Simulation summary

Y2O2(O2) (C2/m, No. 12), element: O | r²SCAN, with a core hole | mean O 1s binding energy with a core hole: 529.13 eV | range of the O 1s binding energies over the sites: 2.40 eV
beta-gallium(III) oxide, element: O | r²SCAN, with a core hole | mean O 1s binding energy with a core hole: 528.65 eV | range of the O 1s binding energies over the sites: 0.33 eV
SiO2 (silicon dioxide) (R-3m, No. 166), element: O | r²SCAN, with a core hole | mean O 1s binding energy with a core hole: 529.91 eV | range of the O 1s binding energies over the sites: 0.04 eV